Task: estimate the HSE result for RuZr4 (P-1, triclinic).
Answer: average DOS within approximately ±0.4 eV of the Fermi level 0.833 states/eV per atom

Q: What does HSE give for Nb substituting for Ta in Ta2Ir6B (Fm-3m) (1 in 8)?
A: The average DOS within approximately ±0.4 eV of the Fermi level is 0.376 states/eV per atom.

Task: estimate the r²SCAN result for a neutral vacancy on the indium sublattice (10-fold site) in In5Pt (I4/mcm, tetragonal) (24-atom supercell) (remark: doubtful).
Answer: average DOS within approximately ±0.4 eV of the Fermi level 0.377 states/eV per atom

Q: What does GGA-PBEsol give for CCr2N3W2 (P-6m2, hexagonal)?
A: The average DOS within approximately ±0.4 eV of the Fermi level is 0.545 states/eV per atom.

Q: What does GGA-PBEsol give for a neutral Pd vacancy (9-fold site) in YScPd (P31m) (27-atom cell)?
A: The average DOS within approximately ±0.4 eV of the Fermi level is 1.164 states/eV per atom.

Q: What does HSE give for vanadium incorporated on the titanium sublattice (next to 1 Rh and 12 Ti) in RhTi5 (P4/mmm, tetragonal) (1 out of 20)?
A: The average DOS within approximately ±0.4 eV of the Fermi level is 0.734 states/eV per atom.

Q: What does rSCAN give for Al3Pt2 (C2/m, monoclinic)?
A: The average DOS within approximately ±0.4 eV of the Fermi level is 0.177 states/eV per atom.

Q: What does r²SCAN give for Ca3Cu4Ga4 (I-42m, tetragonal)?
A: The average DOS within approximately ±0.4 eV of the Fermi level is 0.437 states/eV per atom.

Q: What does r2SCAN+rVV10 give for a neutral silver-on-nickel antisite defect (6-fold site) in AgNi5Se8 (I-4m2, tetragonal) (28-atom supercell)?
A: The average DOS within approximately ±0.4 eV of the Fermi level is 0.634 states/eV per atom.

Q: What does HSE give for ruthenium incorporated on the rhodium sublattice in In3IrRhTi3 (P3, trigonal) (1 out of 6)?
A: The average DOS within approximately ±0.4 eV of the Fermi level is 0.296 states/eV per atom.

Task: estimate the r²SCAN result for vanadium incorporated on the chromium sublattice in CrMn3Mo2 (R-3m, rhombohedral) (1 out of 4).
Answer: average DOS within approximately ±0.4 eV of the Fermi level 1.260 states/eV per atom

Task: estimate the r2SCAN+rVV10 result for phosphorus incorporated on the selenium sublattice (6-fold site) in Ge2Se3 (R-3m, rhombohedral) (1 out of 21).
Answer: average DOS within approximately ±0.4 eV of the Fermi level 0.371 states/eV per atom